Task: estimate the r2SCAN+rVV10 result for a C atom (in CH3; bonded to 3 H, and to Ti of the surface) of the adsorbed product of the step AlMe2Cl → AlMeCl* + Me* on bare TiN(100) (coverage 0.86 per nm²) (remark: the program warned about the relaxation's electronic state; the product may have lower forms).
Answer: d_C-H 1.10 Å, r(C_ads–Ti_surf) 2.14 Å and z − z(top heavy atom of the adsorbate-free surface) 2.3 Å

Q: What does binary-encounter-Bethe (BEB) theory on G0W0 levels//ωB97X-D3(BJ) give for gaseous GaMe2(OSiMe3) (name: dimethyl(trimethylsiloxo)gallium) (remark: not checked against measurements)?
A: The electron energy E<sub>max</sub> at peak ionization cross section is 74 eV.